formula  symmetry  system  method  remark  result
yttrium manganese ruthenium silicide Y$_2$MnRu$_3$Si$_4$  C222, no. 21  -  DFT-PBEsol  doubtful: it relaxed to a cell whose proportions differ from the given one's by over 8%  DOS near E$_F$ (about ±0.4 eV) 0.593 states/eV per atom; spin polarization near the Fermi level -15.21 %; shear modulus (VRH average) 79.60 GPa; Hill-averaged Young's modulus 204.3 GPa; Γ-point frequency of the computational cell's topmost phonon branch 403.3 cm^-1; largest single-site spin moment (m$_{max}$) 2.052 μB
platinum indium fluoride Pt$_2$InF$_8$  C2/m, no. 12  -  DFT-r2SCAN  -  DOS near E$_F$ (about ±0.4 eV) 0.222 states/eV per atom
tungsten hydride WH  P6$_3$/mmc, no. 194  -  r2SCAN-L  -  DOS near E$_F$ (about ±0.4 eV) 0.376 states/eV per atom
C$_3$Ge$_2$Si$_5$  Imm2, no. 44  -  DFT-PBEsol  -  DOS near E$_F$ (about ±0.4 eV) 0.169 states/eV per atom
intermetallic Zr$_3$Ti$_2$Cu  P4/mmm, no. 123  -  SCAN  -  DOS near E$_F$ (about ±0.4 eV) 1.133 states/eV per atom
intermetallic ScPdAg  Fmm2, no. 42  -  DFT-r2SCAN  -  DOS near E$_F$ (about ±0.4 eV) 0.514 states/eV per atom
intermetallic TaVIr$_6$Al$_4$  I4/mmm, no. 139  +1.2% strain applied along the [001] axis  DFT-PBEsol  -  DOS near E$_F$ (about ±0.4 eV) 0.374 states/eV per atom; total energy per atom referenced to zero strain 1.540 meV/atom; applied uniaxial stress (σ > 0 for tension) 3.068 GPa
Ca3Y2LuRh6  Cmmm  -  optB88-vdW  -  DOS near E$_F$ (about ±0.4 eV) 0.410 states/eV per atom